First-principles data

r2SCAN predicts that In$_3$Zr$_2$Mg (Cmmm) has a mass density of 7.01 g/cm³, a ΔE vs. competing phases of -9 meV/atom, a cohesive energy (E$_{coh}$) of 3.78 eV/atom and an electronic DOS g(E$_F$) of 0.39 per eV per atom.
r²SCAN+rVV10 predicts that NiAu(CN)4 (Cmcm) has a mass density of 3.67 g/cm³, a ΔE vs. competing phases of 598 meV/atom and a cohesive energy (E$_{coh}$) of 5.30 eV/atom.
r2SCAN gives Zn$_7$Ni$_5$Zr (Imm2) a mass density of 8.24 g/cm³, a ΔE vs. competing phases of 32 meV/atom, a cohesive energy (E$_{coh}$) of 3.28 eV/atom and an electronic DOS g(E$_F$) of 0.54 per eV per atom.
HSE06 gives MoTiN$_2$ (Pmmn) a mass density of 7.54 g/cm³ and a ΔE vs. competing phases of 26 meV/atom.
r2SCAN gives Ba2Zn4SnSi3 (P4mm) a mass density of 5.64 g/cm³, a ΔE vs. competing phases of 22 meV/atom, a cohesive energy (E$_{coh}$) of 3.07 eV/atom and an electronic DOS g(E$_F$) of 0.16 per eV per atom.
PBEsol gives Ba2ZnAs2 (Ibam) a mass density of 5.51 g/cm³ and a ΔE vs. competing phases of -55 meV/atom.
Experimentally, Tm2CaTe4 (rhombohedral) has a density of 6.27 g/cm³. r²SCAN+rVV10 gives Tm$_2$CaTe$_4$ (P2/m) a mass density of 6.31 g/cm³ and a ΔE vs. competing phases of 13 meV/atom.
r2SCAN gives dicalcium stannate (Ca$_2$SnO$_4$) (Pbam) a mass density of 4.79 g/cm³, a ΔE vs. competing phases of -26 meV/atom and a cohesive energy (E$_{coh}$) of 5.42 eV/atom.
r2SCAN gives RuNaAs (P4/nmm) a mass density of 5.80 g/cm³, a ΔE vs. competing phases of -71 meV/atom, a cohesive energy (E$_{coh}$) of 3.92 eV/atom and an electronic DOS g(E$_F$) of 0.26 per eV per atom.
r2SCAN predicts that ZnCaO$_2$ (Pnma) has a mass density of 4.80 g/cm³, a ΔE vs. competing phases of 34 meV/atom and a cohesive energy (E$_{coh}$) of 4.70 eV/atom.
r2SCAN gives ordered Mg$_{0.25}$Zn$_{0.75}$O (Cm) a mass density of 5.00 g/cm³, a ΔE vs. competing phases of 25 meV/atom and a cohesive energy (E$_{coh}$) of 4.13 eV/atom.
PBEsol predicts that CuGe$_{64}$ (R$\bar{3}$m) has a mass density of 5.29 g/cm³, a ΔE vs. competing phases of 28 meV/atom and an electronic DOS g(E$_F$) of 0.10 per eV per atom.
r2SCAN predicts that GaHg$_6$Li$_5$ (Cmmm) has a mass density of 9.86 g/cm³, a ΔE vs. competing phases of 20 meV/atom, a cohesive energy (E$_{coh}$) of 1.44 eV/atom and an electronic DOS g(E$_F$) of 0.29 per eV per atom.
When Ta3N5 (Cmcm) is measured, the density is 9.85 g/cm³. r2SCAN predicts that tritantalum pentanitride (Ta$_3$N$_5$) (Cmcm) has a mass density of 9.95 g/cm³, a ΔE vs. competing phases of -114 meV/atom and a cohesive energy (E$_{coh}$) of 7.25 eV/atom.
r2SCAN gives ordered AgAlTe$_{0.5}$S$_{1.5}$ (C2) a mass density of 4.39 g/cm³, a ΔE vs. competing phases of 49 meV/atom and a cohesive energy (E$_{coh}$) of 3.77 eV/atom.
r²SCAN+rVV10 predicts that GaMg$_2$CuS$_4$ (Pmn2$_1$) has a mass density of 3.15 g/cm³, a ΔE vs. competing phases of 51 meV/atom and a cohesive energy (E$_{coh}$) of 4.04 eV/atom.